First-principles data

compound; space group; functional; remark; enthalpy of mixing ΔH_mix from the Pbcn end members WO₂ and TiO₂ [meV per atom]
WTiO₄; #30; SCAN; doubtful: it includes the strain energy of another functional's geometry; 123.4